{"formula": "Al12Co2Ni", "sg": "No. 12", "xc": "r2SCAN", "remark": "doubtful: the cell and its end members may not have kept one structure", "E_mix (ref. Al4Co and Al4Ni, both Cmmm) [meV/atom]": 31.02}